DFT results

quadruple perovskite CaCu3Fe4O12 (Im-3)
functional: r2SCAN+U
net moment: 0.0 μB/atom

Pa3Mn2 (P-1)
functional: r²SCAN
net moment: 0.3 μB/atom

CrNi₄Cu₂Sb (#139)
functional: PBE
net moment: 0.5 μB/atom

α-GeSe
functional: PBE
net moment: 0.0 μB/atom

LiBe2(BO3)F2 (P1)
functional: PBE
net moment: 0.0 μB/atom

K2CoO3 (Cmcm)
functional: r2SCAN+U
net moment: 0.0 μB/atom

Pt₅Cu₄Sb (#83)
functional: r²SCAN
net moment: 0.0 μB/atom

Fe₂WO₆ (#141)
functional: PBE
net moment: 0.0 μB/atom

RbBi₂F₇ (#35)
functional: HSE06
net moment: 0.0 μB/atom

NaNiF₄ (#14)
functional: r2SCAN+rVV10
remark: the magnetic order is undecided
net moment: 0.2 μB/atom

MnB₂O₄ (#122)
functional: r2SCAN+U
net moment: 0.0 μB/atom

TlOs₂O₄(PO₄) (#1)
functional: r²SCAN
remark: the magnetic order is undecided
net moment: 0.1 μB/atom